DFT results

With PET-MAD, we obtain for the (100) surface of cubic yttrium thorium phosphide (Y$_{3}$ThP$_{4}$) (space group Pm$\bar{3}$m, no. 221) a transition-state energy for splitting H2 by a learned potential, which relaxed the structures of 1.50 eV and an energy of H2's fragments side by side by a learned potential, which relaxed the structures of 1.20 eV.
With r2SCAN meta-GGA, we obtain for trigonal zinc rhodium telluride (ZnRh$_{2}$Te$_{2}$) (space group P3m1, no. 156) a magnetic moment of 0.0 μB per atom.
With r2SCAN meta-GGA, we obtain for the (111) surface of ScGe (space group Cmcm) a surface energy of 1.1 J/m².
Calculations on Si: the Si(001) surface with 1 C, 2 Ge and 1 H added, structure 880b75 with r2SCAN meta-GGA yield an energy from the start of -2.43 eV.
Calculations on hexagonal Pd-Pt-Sn compound Pd$_{2}$PtSn$_{3}$ (space group P6$_{3}$/mmc, no. 194) with r2SCAN meta-GGA yield a formation energy of -0.5 eV per atom.
Calculations on triclinic zinc tin fluoride (ZnSnF$_{4}$) (space group P$\bar{1}$, no. 2) with r2SCAN meta-GGA yield a formation energy of -2.5 eV per atom.
With r2SCAN meta-GGA, we obtain for the He interstitial (He$_\text{i}$) in orthorhombic yttrium zirconium silicide (YZr$_{4}$Si$_{3}$) (space group Cmcm, no. 63) a binding energy of one added He atom of -1.90 eV, a volume that one added He atom takes up of 5.5 Å³ and a change of the cell's net moment with one He atom added of 0.93 μB.
With the study of a defect (r²SCAN, against HSE06's band edges), we obtain for a F atom occupying an O lattice site (FO) in orthorhombic lithium strontium oxide (Li$_{2}$SrO$_{2}$) (space group Pnma, no. 62) a defect's formation energy in mid-gap, under the growth that favours it of -0.50 eV.
Calculations on Ge8Sb2Te11 (space group P-3m1) with r²SCAN+rVV10 yield a magnetic moment of 0.0 μB per atom.
With r2SCAN meta-GGA, we obtain for orthorhombic Ag$_{3}$IBr$_{2}$ (space group Immm, no. 71) a formation energy of -0.4 eV per atom.
Calculations on trigonal yttrium aluminum silicide (YAl$_{2}$Si$_{2}$) (space group P$\bar{3}$m1, no. 164) with r2SCAN meta-GGA yield a formation energy of -0.4 eV per atom.
Calculations on monoclinic Nb$_{8}$AsSe (space group P2$_{1}$/m, no. 11) with r2SCAN meta-GGA yield a volume of 18 Å³ per atom.